First-principles data

DFT (r2SCAN) gives the Mössbauer hyperfine parameters of 197Au in tetragonal La₅Ru₂Au in I4/mcm a gold quadrupole splitting Δ of -1.12 mm/s, a Vzz(Au) of -10.6 ×10²¹ V/m² and a (Vxx − Vyy)/Vzz at the Au site of 0.00.